r2SCAN meta-GGA predicts that YCaIO6 (P-31c, no. 163) has a field gradient Vzz (I) of 1.10 ×10²¹ V/m², a field gradient's asymmetry (I) of 0.00, a quadrupole coupling size (I) of 18.3 MHz, a highest NQR line (I) of 5.49 MHz, a field gradient Vzz (O) of 14.0 ×10²¹ V/m² and a field gradient's asymmetry (O) of 0.15. r2SCAN meta-GGA predicts that RhMg4Ge (C2/c, no. 15) has a unscreened plasma energy of free electrons of 3.21 eV, a least unscreened plasma energy over polarisations of 2.88 eV, a lowest plasmon of 12.03 eV, a plasmonic quality −ε1/ε2 at 633 nm of 0.18, a sunlight absorbed by an opaque piece of 42 % and a daylight through a 10 nm film of 24 %. r2SCAN meta-GGA gives Ca4Sr11 (P4_2/mnm, no. 136) a volume of 53.7 Å³/atom. r2SCAN+rVV10 predicts that ordered Sn0.5Ge0.5I2 (P2/m, no. 10) has a nearest neighbours (Ge–I) of 3.02 Å and a nearest neighbours (Sn–I) of 3.16 Å. r2SCAN meta-GGA gives InMnCo2 (P4/mmm, no. 123) a formation energy of 0.03 eV/atom. r2SCAN+rVV10 predicts that BiLi4Cs2As (Pmm2, no. 25) has an electron density of states mass of 0.23 m_e, an effective density of conduction states at 300 K of 2.7e+18 per cm³, a distance to the next conduction band of 0.56 eV, a hole mass of 0.43 m_e, a hole density of states mass of 1.0 m_e and an effective density of valence states at 300 K of 2.7e+19 per cm³. r2SCAN shifted to the HSE06 gap gives ScCu3Te3 (R-3, no. 148) a calculated onset above band gap of 0.35 eV, an onset of direct absorption at 10 per μm of 1.68 eV, a direct absorption at 589 nm of 27 per μm and an efficiency of an ideal solar cell 0.5 μm thick by direct absorption of 23.1 %. r2SCAN+rVV10 gives NiRb2As2 (Cmcm, no. 63) a nearest neighbours (Ni–As) of 2.34 Å, a nearest neighbours (Rb–Ni) of 3.28 Å and a nearest neighbours (Rb–As) of 3.48 Å. r2SCAN meta-GGA gives ZnRhFeV (F-43m, no. 216) a states at the Fermi level of 0.52 per eV per atom. r2SCAN meta-GGA gives CoMn4Hf5 (P4/mmm, no. 123) a sizes of spin moments (with spin-orbit coupling, Co) of 1.16 μB and a net spin moment (with spin-orbit coupling) of 5.53 μB per formula unit. r2SCAN meta-GGA gives PdMg2Si2 (C2/m, no. 12) a reflectance (450 nm) of 52 %, a reflectance (550 nm) of 45 %, a reflectance (633 nm) of 45 % and a reflectance (650 nm) of 45 %. r2SCAN+rVV10 shifted to the HSE06 gap gives C16H12CdO5 (P2/c, no. 13) a refractive index at 589 nm (nearly perpendicular to the ab plane) of 1.61, a refractive index at 589 nm (along b) of 2.22 and a refractive index at 589 nm (at 5° from a) of 2.64. r2SCAN+rVV10 gives Sr2BaI6 (C2/m, no. 12) a mean Bader basin volume (Ba) of 29.5 Å³, a mean Bader basin volume (Sr) of 20.8 Å³ and a mean Bader basin volume (I) of 57.1 Å³. r2SCAN meta-GGA predicts that RhTa2Ti5 (Fmm2, no. 42) has a calculated band gap with spin-orbit coupling of 0.00 eV. r2SCAN shifted to the HSE06 gap gives LaB3F12 (P6_3/m, no. 176) a refractive index at long wavelengths of 1.35, an electronic permittivity of 1.84, a refractive index at 589 nm of 1.36, a birefringence at long wavelengths of 0.002, a birefringence at 589 nm of 0.002 and a Abbe number of 140. r2SCAN meta-GGA predicts that Pd14FeV (P4/mmm, no. 123) has a mean Bader basin volume (V) of 9.8 Å³, a mean Bader basin volume (Fe) of 10.5 Å³ and a mean Bader basin volume (Pd) of 15.3 Å³. r2SCAN with spin–orbit coupling gives Ga2Fe3 (R-3m, no. 166) a magnetic anisotropy constant of 0.31 MJ/m³, a magnetic anisotropy energy of 0.041 meV per magnetic atom, a magnetic anisotropy field of 0.56 T, a magnetic hardness parameter of 0.45, a bound on the energy product of 372 kJ/m³ and a spin magnetisation of 1.40 T. r2SCAN+rVV10 gives BaSb2O4 (C2/m, no. 12) an elastic constant (C46) of -1.0 GPa. r2SCAN+U gives KCuPO4 (P21) an electrons per atom (filled shells, K 3p) of 6.0, a band centre from the valence band top (filled shells, K 3p) of -11.23 eV, an electrons per atom (filled shells, Cu 3d) of 9.2, a band centre from the valence band top (filled shells, Cu 3d) of -3.17 eV, an electrons per atom (filled shells, P 3p) of 1.1 and a band centre from the valence band top (filled shells, P 3p) of -4.96 eV. HSE06 hybrid DFT predicts that PaAc2Rb2S6 (C2/m, no. 12) has a calculated least direct gap of 2.23 eV. r2SCAN+rVV10 gives C6H12N6O10Zn (P-1, no. 2) an elastic constant (C45) of -10.4 GPa, an elastic constant (C46) of 3.7 GPa and an elastic constant (C56) of -4.6 GPa. r2SCAN meta-GGA predicts that La3FrF10 (Fm-3m, no. 225) has an electron density of states mass of 3.8 m_e, an effective density of conduction states at 300 K of 1.9e+20 per cm³, a distance to the next conduction band of 0.18 eV, a hole mass of 14 m_e, a hole density of states mass of 17 m_e and an effective density of valence states at 300 K of 1.8e+21 per cm³. r2SCAN meta-GGA predicts that Sn2AuPd9 (P4/mmm, no. 123) has an absorption of a small sphere in water (400 to 700 nm) of 17 μm²/μm³ and an absorption of a small sphere in water (700 to 1350 nm) of 4.2 μm²/μm³. r2SCAN+rVV10 predicts that Zn2TeO3Br2 (Pccn, no. 56) has a hole density of states mass of 10 m_e, an effective density of valence states at 300 K of 8.5e+20 per cm³ and a distance to the next valence band of 0.00 eV. r2SCAN meta-GGA predicts that CaFeRhGe2 (I-4m2) has a volume of 17.5 Å³/atom. r2SCAN meta-GGA predicts that PdSc2O (C2/m, no. 12) has a states at the Fermi level per eV per atom of its element (Sc 3d) of 0.72, a states at the Fermi level per eV per atom of its element (Pd 4d) of 0.081 and a states at the Fermi level per eV per atom of its element (O 2p) of 0.050. r2SCAN meta-GGA gives Mg3Cu2Al (Fd-3m) a colour CIELAB (L*) of 91, a colour CIELAB (a*) of 0.00, a colour CIELAB (b*) of 3 and a colour CIELAB (C*) of 3. r2SCAN meta-GGA gives Ni2EuSb2 (I4/mmm, no. 139) a mean Bader charge (Eu) of 1.36 e, a mean Bader charge (Ni) of -0.27 e and a mean Bader charge (Sb) of -0.41 e. r2SCAN meta-GGA predicts that YMgInSn (Pmmm) has an electrons per atom (filled shells, Sn 5s) of 1.4, a band centre from the Fermi level (filled shells, Sn 5s) of -7.62 eV, an electrons per atom (filled shells, Sn 5p) of 3.0 and a band centre from the Fermi level (filled shells, Sn 5p) of -2.85 eV. r2SCAN meta-GGA predicts that GaLa2SbO7 (Imma, no. 74) has a bulk modulus of 172 GPa. r2SCAN meta-GGA gives SrAl(PO4)2 (P-3m1) a states at the Fermi level of 0.32 per eV per atom. r2SCAN+rVV10 gives ScHo2Na3Te6 (C2/m, no. 12) a nearest neighbours (Sc–Te) of 2.96 Å, a nearest neighbours (Ho–Te) of 3.05 Å and a nearest neighbours (Na–Te) of 3.17 Å.